DFT results

## Mo4W5 (space group C2/m), -2% biaxial strain in the (001) plane
EAM (force field) results
V/N: 16 A^3/atom

## Mg$_{2}$TiSiN$_{4}$ (space group Pmn2$_{1}$)
r2SCAN meta-GGA results
V/N: 11 A^3/atom

## BaMn$_{2}$PSb (space group I4mm), ferromagnetic (100) planes stacked antiferromagnetically
DFT (PBEsol) results
V/N: 22 A^3/atom

## LuYAsSb (space group R3m)
MACE-MPA-0 (machine-learned potential) results
V/N: 26 A^3/atom